Simulation summary

crystal; symmetry; case; theory; result
hexagonal YZr2B6; P6/mmm; spin-orbit: if heavy; phonons alone in r2SCAN, at 300 K; "phonon-limited electrical resistivity at 300 K (r2SCAN, including any spin-orbit correction) 9.86 μΩ cm; electron MFP at 300 K (r²SCAN, incl. SOC correction if any) 21.8 nm"
Ti3AlC2; P63/mmc; spin-orbit: if heavy; phonons alone in r2SCAN, at 300 K; "phonon-limited electrical resistivity at 300 K (r2SCAN, including any spin-orbit correction) 16.92 μΩ cm; electron MFP at 300 K (r²SCAN, incl. SOC correction if any) 12.2 nm"
Rb2Au5In8; P-3m1; spin-orbit: if heavy; the Boltzmann equation for a metal (on r2SCAN's electron-phonon coupling, with PBEsol's spin-orbit correction); "phonon-limited electrical resistivity at 300 K (r2SCAN, including any spin-orbit correction) 32.34 μΩ cm; minimum eigenvalue of the electron-phonon resistivity tensor ρe-ph at 300 K 21.66 μΩ cm; maximum-to-minimum directional resistivity ratio 109.62; electron MFP at 300 K (r²SCAN, incl. SOC correction if any) 9.7 nm; Drude relaxation time at 300 K (r2SCAN, with any spin-orbit correction) 11.5 fs; r2SCAN resistivity of a square wire of width 8 nm at 300 K, including any spin-orbit correction 37.2 μΩ cm"
rhombohedral Lu2TlC; R-3m; spin-orbit: if heavy; the Boltzmann equation for a metal (on r2SCAN's electron-phonon coupling, with PBEsol's spin-orbit correction); "phonon-limited electrical resistivity at 300 K (r2SCAN, including any spin-orbit correction) 31.99 μΩ cm; minimum eigenvalue of the electron-phonon resistivity tensor ρe-ph at 300 K 23.41 μΩ cm; maximum-to-minimum directional resistivity ratio 5.12; electron MFP at 300 K (r²SCAN, incl. SOC correction if any) 11.8 nm; Drude relaxation time at 300 K (r2SCAN, with any spin-orbit correction) 17.6 fs; r2SCAN resistivity of a square wire of width 8 nm at 300 K, including any spin-orbit correction 40.9 μΩ cm"
hexagonal ScHfB4; P6/mmm; spin-orbit: if heavy; the Boltzmann equation for a metal (on r2SCAN's electron-phonon coupling, with PBEsol's spin-orbit correction); "phonon-limited electrical resistivity at 300 K (r2SCAN, including any spin-orbit correction) 7.49 μΩ cm; minimum eigenvalue of the electron-phonon resistivity tensor ρe-ph at 300 K 7.23 μΩ cm; maximum-to-minimum directional resistivity ratio 1.12; electron MFP at 300 K (r²SCAN, incl. SOC correction if any) 17.7 nm; Drude relaxation time at 300 K (r2SCAN, with any spin-orbit correction) 21.6 fs; r2SCAN resistivity of a square wire of width 8 nm at 300 K, including any spin-orbit correction 19.5 μΩ cm"
rhombohedral Pd3S2; R32; spin-orbit: if heavy; phonons alone in r2SCAN, at 300 K; "phonon-limited electrical resistivity at 300 K (r2SCAN, including any spin-orbit correction) 33.39 μΩ cm; electron MFP at 300 K (r²SCAN, incl. SOC correction if any) 7.1 nm"
NiGe; P63/mmc; spin-orbit: if heavy; phonons alone in r2SCAN, at 300 K; "phonon-limited electrical resistivity at 300 K (r2SCAN, including any spin-orbit correction) 16.66 μΩ cm; electron MFP at 300 K (r²SCAN, incl. SOC correction if any) 5.3 nm"
tetragonal Ni3PtZn4; P4/mmm; spin-orbit: if heavy; the Boltzmann equation for a metal (on r2SCAN's electron-phonon coupling, with PBEsol's spin-orbit correction); "phonon-limited electrical resistivity at 300 K (r2SCAN, including any spin-orbit correction) 4.65 μΩ cm; phonon-limited resistivity at 300 K along the most conductive direction (r2SCAN, with any spin-orbit correction) 3.87 μΩ cm; r2SCAN electrical resistivity anisotropy ratio (max/min, including any SOC correction) 1.34; electron MFP at 300 K (r²SCAN, incl. SOC correction if any) 27.7 nm; Drude relaxation time at 300 K (r2SCAN, with any spin-orbit correction) 30.0 fs"